Computed values

According to PBEsol, a rocksalt scandium(III) nitride(110) slab in No. 225 (6.3 Å thick layer) has a surface energy of 2.77 J/m².

At the PBE level, the (110) surface of chalcopyrite AgGaS2 in I-42d (6.1 Å film) shows a surface energy of 0.35 J/m².

According to SevenNet-l3i5 (machine-learned potential), the (10-10) surface of BaTaS3 in P63/mmc (17.7 Å film) has a surface energy of 0.14 J/m².

According to EAM (force field), the (010) surface of Fe2Co in Fmmm (9.9 Å film) has a surface energy of 1.66 J/m².

According to PBE, the (11-20) surface of ZnSiN2 in R-3m (4.3 Å film) has a surface energy of 2.26 J/m².

At the PBE level, an ordered TiGe0.5Si1.5(100) slab in No. 5 (8.4 Å thick layer) (remark: doubtful: it includes the strain energy of another functional's geometry) shows a surface energy of 1.74 J/m².

At the PBEsol level, the (010) surface of HfSnO4 in P21/c (4.8 Å film) shows a surface energy of 1.34 J/m².

According to PET-OMat-S (machine-learned potential), a (11-20) slab of titanium monoaluminide (TiAl) in No. 187 (5.8 Å thick layer) has a surface energy of 1.44 J/m².

According to PBEsol, an Y2HfO5(001) slab in No. 63 (10.9 Å thick layer) (remark: doubtful: it includes the strain energy of another functional's geometry) has a surface energy of 1.36 J/m².

According to PBE, the (101) surface of KFe2As2 in I4/mmm (3.6 Å film) has a surface energy of 0.80 J/m².

According to PBE, a TiTaN2(10-10) slab in No. 164 (12.7 Å thick layer) has a surface energy of 1.87 J/m².

At the PBEsol level, a TiVSi4(110) slab in No. 22 (4.1 Å thick layer) (remark: doubtful: it includes the strain energy of another functional's geometry) shows a surface energy of 2.12 J/m².